Simulation summary

Q: What does rev-vdW-DF2 give for CH3Cl adsorbed on Ru/Si-terminated CsCl-type RuSi(110) (remark: this method missed its lab check)?
A: The adsorption energy, with more negative values meaning stronger binding is -0.48 eV and the formation energy (gas-phase references: CH4, HCl, H2) is 0.37 eV.

Q: What does RPBE//rev-vdW-DF2 give for SiH3CH2CHCH2 surface species on a NiSi2(111) slab with silicon termination (remark: the same calculation in rev-vdW-DF2 missed its lab check)?
A: The adsorption energy, with more negative values meaning stronger binding is -0.25 eV and the formation energy (gas-phase references: CH4, SiH4, H2) is 3.12 eV.

Task: estimate the RPBE-D3//r²SCAN+rVV10 result for HNMe2 adsorbed on GaN(0001), with NH2 on three in four of the top Ga atoms and NH3 on the rest (molecular adsorbate, areal density 0.95 nm⁻²) (remark: not checked against measurements; the slab has an unscreened polarization field).
Answer: Ead (negative values indicate attraction to the surface) -0.42 eV

Q: What does r²SCAN+rVV10 give for CH3F on freestanding 1L-MoS2 (molecular adsorbate, areal density 0.72 nm⁻²) (remark: not checked against measurements)?
A: The Ead (negative values indicate attraction to the surface) is -0.19 eV.

Task: estimate the r²SCAN+rVV10 result for BCl3/C54-TiSi2(001), clean surface (molecular adsorbate, areal density 0.64 nm⁻²) (remark: not checked against measurements; the thin slab distorts; the surface is metastable, as it has a lower form).
Answer: Ead (negative values indicate attraction to the surface) -2.47 eV

Q: What does RPBE//rev-vdW-DF2 give for Rh(C2H4)2(acac) adsorbed on Rh(211) precovered with 11.2 B per nm² (1.78 nm² cell, acac: acetylacetonate) (remark: the same calculation in rev-vdW-DF2 missed its lab check on clean surfaces)?
A: The adsorption energy, with more negative values meaning stronger binding is 0.10 eV.

Task: estimate the rev-vdW-DF2 result for Al(CH3)3 adsorbed on Br-precovered Mo(110) with 5.3 Br atoms per nm² (periodic surface cell of 1.12 square nanometres) (remark: this method missed its lab check on clean surfaces; the layer rearranges into a higher form than its reference, and a lower one may exist; an adsorbed state may be short-lived).
Answer: adsorption energy, with more negative values meaning stronger binding -1.04 eV and shift in adsorption energy vs. the clean surface (positive if weaker) 0.82 eV

Q: What does ωB97M-V//r²SCAN+rVV10 give for SiCl4/a-Si3N4 (4.3 NH2 nm⁻², 4.3 NH nm⁻²) (molecular adsorbate, areal density 0.86 nm⁻²) (remark: not checked against measurements; one small patch, and a learned potential made the glass; the surface is metastable, as it has a lower form; a bond of the surface opens)?
A: The Ead (negative values indicate attraction to the surface) is -1.01 eV.

Task: estimate the HSE06-D3//r²SCAN+rVV10 result for GaEt3 adsorbed on hydroxylated hexagonal La2O3(0001), with 10.0 OH per nm² (molecular adsorbate, areal density 0.83 nm⁻²) (remark: not checked against measurements; one of several forms of this termination; the surface is metastable, as it has a lower form).
Answer: Ead (negative values indicate attraction to the surface) -1.95 eV

Q: What does rev-vdW-DF2 give for Ti(OMe)4 adsorbed on bare cubic TaN(100), distorted (molecular adsorbate, areal density 0.65 nm⁻²) (remark: the same calculation in r2SCAN+rVV10 missed its lab check; the thin slab distorts; counts from the monomer, though the vapour can be largely dimers; the surface is metastable, as it has a lower form)?
A: The Ead (negative values indicate attraction to the surface) is -4.69 eV.

Q: What does HSE06-D3//r²SCAN+rVV10 give for aniline adsorbed on bare Cu2O(111) (molecular adsorbate, areal density 0.81 nm⁻²)?
A: The Ead (negative values indicate attraction to the surface) is -1.98 eV.

Q: What does HSE06-D3//r²SCAN+rVV10 give for the SiH2Cl2/α-Al2O3(0001) adsorption system, fluorinated surface with 15.3 bridging fluorine atoms/nm² (molecular adsorbate, areal density 0.73 nm⁻²) (remark: not checked against measurements)?
A: The Ead (negative values indicate attraction to the surface) is -0.38 eV.